Calculated properties

trigonal SrCaAg<sub>2</sub>P<sub>2</sub> [P-3m1, no. 164] / LDA (remark: doubtful: it includes the strain energy of another functional's geometry) / formation energy -0.80 eV per atom
orthorhombic Be<sub>2</sub>CdSe<sub>2</sub>Te [Cmc2<sub>1</sub>, no. 36] / HSE / formation energy -0.72 eV per atom
hexagonal Sc<sub>2</sub>C (discandium carbide) [P6<sub>3</sub>/mmc, no. 194] / MS-B86bl / formation energy -0.46 eV per atom
monoclinic BiPSe<sub>2</sub>I<sub>2</sub> [Pm, no. 6] / r²SCAN (remark: doubtful: it includes the strain energy of another functional's geometry) / formation energy -0.30 eV per atom
trigonal CsAgPtF<sub>6</sub> [P312, no. 149] / rev-vdW-DF2 / formation energy -1.73 eV per atom
rhombohedral Pb<sub>3</sub>Si<sub>4</sub>Ge<sub>7</sub> [R3m, no. 160] / LDA+SOC (remark: doubtful: it includes the strain energy of another functional's geometry) / formation energy 0.23 eV per atom
monoclinic GaAlTe<sub>3</sub> [Cc, no. 9] / PET-MAD-S 1.6+D3(BJ) (machine-learned potential) / formation energy -0.47 eV per atom
BaAs [P-6m2] / GGA-PBEsol / formation energy -1.03 eV per atom
trigonal MgZn<sub>3</sub>SSe<sub>3</sub> [P3m1, no. 156] / HSE (remark: doubtful: it includes the strain energy of another functional's geometry) / formation energy -1.00 eV per atom
triclinic MgZn<sub>3</sub>Si<sub>4</sub>As<sub>8</sub> [P1, no. 1] / HSE / formation energy -0.31 eV per atom
cubic Li<sub>2</sub>PdSb [F-43m, no. 216] / r2SCAN-L / formation energy -0.65 eV per atom
orthorhombic RbLiTa<sub>2</sub>O<sub>6</sub> [Pmm2, no. 25] / HSE / formation energy -2.71 eV per atom